First-principles data

Calculations on CoOsZr2 (R-3m) (-1.5% biaxial strain parallel to (110)) with DFT-HSE06 (remark: not the ground state) yield a density of states within about 0.4 eV of the Fermi energy of 0.397 states/eV per atom, a largest local magnetic moment (spin contribution) of 1.862 Bohr magnetons, an E(ε) − E(0) of 7.806 meV atom⁻¹ and a direction-averaged in-plane stress σip (positive for tension) of -4.934 GPa.
With r2SCAN+rVV10, we obtain for CPbSi4 (P3m1) a density of states within about 0.4 eV of the Fermi energy of 0.167 states/eV per atom.
With WC, we obtain for Hf4Mn5Zr (P4/mmm) (non-spin-polarized) a density of states within about 0.4 eV of the Fermi energy of 1.475 states/eV per atom.
Calculations on NbWB2 (P1) (P1 order with 60% unlike pairs) with DFT (LDA) yield a density of states within about 0.4 eV of the Fermi energy of 0.352 states/eV per atom.
Calculations on Hf3N7V4 (C2/m) (using the Hf3Nb4N7 cell parameters) with DFT-PBEsol yield a density of states within about 0.4 eV of the Fermi energy of 0.382 states/eV per atom, an arithmetic mean of the Voigt and Reuss shear moduli of 109.2 GPa, a Hill Young's modulus EH of 263.5 GPa, a Poisson's ratio (Voigt–Reuss–Hill average) of 0.206, a vL (polycrystal) of 5.708 km/s and a vt (polycrystal) of 3.474 km/s.
Calculations on AlAs3Ga5N3 (P3m1) with LAK yield a density of states within about 0.4 eV of the Fermi energy of 0.084 states/eV per atom.
With DFT-r2SCAN, we obtain for Al3CSc5 (P6_3/mcm) a density of states within about 0.4 eV of the Fermi energy of 0.680 states/eV per atom.
With DFT-PBEsol, we obtain for La2Mg4NdPd4 (Immm) (remark: doubtful: the run may have ended in a false, metastable or unconverged electronic or spin state) a density of states within about 0.4 eV of the Fermi energy of 1.378 states/eV per atom and a near-EF spin polarization of 59.11 %.
With vdW-DF-cx, we obtain for GaRhZr (Pnma) a density of states within about 0.4 eV of the Fermi energy of 0.621 states/eV per atom and a ΔE (vs. P-62m phase) of 36.96 meV atom⁻¹.
With DFT-r2SCAN, we obtain for Ag2F8IrPb (P2/m) a density of states within about 0.4 eV of the Fermi energy of 0.408 states/eV per atom, a near-EF spin polarization of -46.95 % and a largest local magnetic moment (spin contribution) of 0.558 Bohr magnetons.
Calculations on Al7Co2Ni3Pt2 (P4/mmm) with DFT (LDA) yield a density of states within about 0.4 eV of the Fermi energy of 0.454 states/eV per atom.
With DFT (LDA), we obtain for MnBPb (P21/m) (spins up-up-down-down) a density of states within about 0.4 eV of the Fermi energy of 0.855 states/eV per atom, a largest local magnetic moment (spin contribution) of 1.838 Bohr magnetons and an energy relative to the ferromagnetically initialized state of 69.15 meV per Mn atom.